Computed values

When an O atom (neighbours Zn at 1.92 Å (which has 4 O), Zn at 1.93 Å (4 O), In at 2.08 Å (5 O); 2.77 Å from the defect) at an O vacancy holding one H (charge -1; as H on metal; the missing O was bonded to 3 In and 1 Zn; nearest metals In at 2.0 Å, In at 2.1 Å, Zn at 2.4 Å, Zn at 3.2 Å and Zn at 3.2 Å) in amorphous mixed oxide of indium, gallium and zinc in the atomic proportions 2:1:3 is calculated with HSE06 ΔSCF on r2SCAN geometries (remark: not checked against measurements; a learned potential made the glass; it may ionize in a larger cell; metals trap two of the electrons, and in HSE06 such forms are almost never as stable as charge +1; includes a lasting rearrangement of the glass; without the cell's charged background, about 0.2 eV higher per unit of positive charge), the EB(O 1s) − ⟨EB(O 1s, defect-free film)⟩ is -1.18 eV.

We ran DFT-r2SCAN on an O atom (bonded to 4 Zn; 2.72 Å from the defect) at interstitial H (charge -1; as H on metal; nearest metals Zn at 1.6 Å, In at 1.9 Å, Zn at 2.2 Å, In at 3.2 Å and In at 3.2 Å) in a-InZnO (In:Zn = 1:1) (remark: such values missed their lab check; a learned potential made the glass; usually not the lowest form at this charge) and found that its nuclear quadrupole coupling constant C_Q of ¹⁷O is 2.75 MHz and its asymmetry parameter η of the electric field gradient tensor is 0.55.

When O on N's site next to Si on N's site in beta-Si3N4 (P63/m) (charge -1, spin 1/2, on the N site with 3 Si at a mean 1.74 Å and the N site with 3 Si at a mean 1.74 Å, about C1 symmetry, nucleus: Si with 3 Si at 2.17 to 2.19 Å, part of the defect, 2.54 Å from the atom with the most spin) is calculated with PBEsol on HSE06 geometries (remark: the isotropic part lacks core polarization), the A_iso(²⁹Si) is -133 MHz and the A_dip(²⁹Si) (A∥ = A_iso + 2A_dip) is 4.39 MHz.

When an In atom (bonded to 5 O; 2.61 Å from the defect) at interstitial H (charge +1; as a hydroxyl; nearest metals Zn at 2.3 Å, Ga at 2.5 Å, In at 2.6 Å, In at 3.4 Å and In at 3.4 Å) in amorphous mixed oxide of indium, gallium and zinc in the atomic proportions 4:1:1 is calculated with DFT-r2SCAN (remark: such values missed their lab check, which had only other elements; a learned potential made the glass; includes a lasting rearrangement of the glass; the sign means little, as η is near 1), the ¹¹⁵In quadrupole coupling C_Q (eQV_zz/h) is -318 MHz and the asymmetry parameter η of the electric field gradient tensor is 0.92.

We ran binary-encounter-Bethe (BEB) theory on G0W0 levels//ωB97X-D3(BJ) on gaseous Sn(NEtMe)2 (name: bis(ethylmethylamido)tin) (remark: not checked against measurements) and found that its total electron-impact ionization cross section at 8 eV is 0.0672 Å², its total electron-impact ionization cross section at 10 eV is 1.03 Å², its total electron-impact ionization cross section at 12 eV is 2.31 Å², its total electron-impact ionization cross section at 15 eV is 5.29 Å², its total electron-impact ionization cross section at 20 eV is 11.6 Å² and its total electron-impact ionization cross section at 30 eV is 20.3 Å².

When the reaction O-In(NMe2)2* + H2O → O-In(NMe2)(OH)* + HNMe2 (co-reactant's ligand exchange; following O-H* + In(NMe2)3 → O-In(NMe2)2* + HNMe2; the grafted In is bonded to one O and two OH of the surface) on hydroxyl-covered β-Ga2O3(010) surface bearing 5.8 terminal and 5.8 bridging OH groups nm⁻² (surface cell area 1.37 nm²) is calculated with r2SCAN+rVV10 (remark: the saddle covers only a later part of the step), the q_Bader of the reacting In atom at the TS is 1.87 e, the q_Bader of the reacting N atom at the TS is -1.14 e, the q_Bader of the reacting O atom at the TS is -1.28 e and the q_Bader of the reacting H atom at the TS is 0.47 e.

We ran transition-state theory on rev-vdW-DF2//r2SCAN+rVV10 on the reaction InMe3 → InMe2* + Me* (dissociative adsorption) on rutile-phase TiO2(110) without adsorbates (surface cell area 1.15 nm²) (remark: r2SCAN+rVV10 missed its lab check on barriers; sensitive to the slab's thickness) and found that its log10 of the rate constant in s⁻¹ from the adsorbed state at 100 °C is 11.4, its log10 of the rate constant in s⁻¹ from the adsorbed state at 200 °C is 11.7, its log10 of the rate constant in s⁻¹ from the adsorbed state at 300 °C is 11.9 and its log10 of the rate constant in s⁻¹ from the adsorbed state at 400 °C is 12.0.

We ran DFT-r2SCAN on a Ga atom (with a share of the trapped electrons; neighbours O at 1.89, 1.94, 1.98 and 2.06 Å; nearest metal In at 2.71 Å; 2.72 Å from the defect) at an O vacancy holding one H (charge -1; as H on metal; the missing O was bonded to 4 In; nearest metals In at 2.0 Å, In at 2.5 Å, In at 2.5 Å, Ga at 2.7 Å and In at 3.2 Å) in amorphous mixed oxide of indium, gallium and zinc in the atomic proportions 10:1:1 (remark: not checked against measurements; a learned potential made the glass; it may ionize in a larger cell; metals trap two of the electrons, and in HSE06 such forms are almost never as stable as charge +1; includes a lasting rearrangement of the glass; without the cell's charged background, about 0.2 eV higher per unit of positive charge; with the core hole its sign may differ) and found that its Ga 1s XPS binding energy shift (initial-state approximation) referenced to the mean of all Ga sites in the defect-free film is 0.23 eV and its defect-induced initial-state shift in the Ga 1s binding energy of the same atom is 0.18 eV.

When the protonolysis reaction Ru(NH2)Cl3(g) + NH3(g) → Ru(NH2)2Cl2(g) + HCl(g) is calculated with PBE0-D3(BJ)//ωB97X-D3(BJ) (remark: the same calculation in ωB97M-V missed its lab check on transition metals' reaction enthalpies), the enthalpy of reaction at 298 K is 10.2 kJ/mol.

We ran ωB97M-V/SMD//B3LYP-D4 on the fourth transition state in the aqueous cleavage of the Si-Si bond of SiH(OH)2-SiH3 (a cluster model of silicon) by water (helped by NH3) (3 further explicit waters, etchant at 1 mol/L, associative path; at this point: H transfer) and found that its IAO charge on the central Si atom is 1.65 e and its IAO atomic charge on the departing Si atom is -0.04 e.

We ran DFT-HSE06 on a pair made of Mg incorporated on the Al sublattice and B incorporated on the Al sublattice in wurtzite aluminum nitride (P63mc) (charge +1, spin 1, about Cs symmetry, nucleus: N with 3 Al at 1.89 to 1.92 Å, with the most spin) and found that its ¹⁴N HFC principal value Aii (lowest in magnitude) is -5.84 MHz, its ¹⁴N A-tensor eigenvalue of intermediate magnitude is -5.97 MHz, its A(¹⁴N) principal value (largest in magnitude) is 49.6 MHz and its core spin-polarisation contribution to the ¹⁴N Fermi contact term is -18.4 MHz.

When an O atom (bonded to 2 In and 1 Zn at 2.04 to 2.18 Å) in a-InZnO (In:Zn = 2:1) (sample 4, generated by quenching, no defect introduced) is calculated with DFT-r2SCAN (remark: such values missed their lab check; a learned potential made the glass), the nuclear quadrupole coupling constant C_Q of ¹⁷O is 3.80 MHz and the asymmetry parameter η of the electric field gradient tensor is 0.79.